Simulation summary

Crystal; Symmetry; Case; Functional; RPA-corrected E_f(V_Ca) [eV]
CaPtCu4; P-6m2; neutral Ca vacancy; r2SCAN with the RPA's correction; 3.42